Calculated properties

[r²SCAN] Ce2NHCl2 (No. 72): site moments (Ce) = 0.92 μB, site moments (N) = -0.04 μB